Compound & Symmetry & Method & Result & observed \\
\hline
MgSiO3 & C2/m & r²SCANh & theoretical E$_g$^dir 6.724 eV & MgSiO3 (enstatite, Pbca): band gap 8.8 eV (300 K, normal-incidence specular reflectance) \\
VAgCu2Te4 & P-42m & AM05 & ΔE$_f$ -0.06 eV/atom & - \\